First-principles data

* elemental silicon, sulfur-vacancy complex, charge +1, spin 1/2, about Cs symmetry, nucleus: Si with 4 Si at 2.35 to 2.36 Å, 5.89 Å from the atom with the most spin: DFT-HSE06 (remark: the isotropic part lacks core polarization) ²⁹Si A-tensor principal component of least magnitude -9.37 MHz, intermediate-magnitude principal value of the ²⁹Si hyperfine tensor -9.76 MHz, ²⁹Si A-tensor eigenvalue of greatest magnitude -15.0 MHz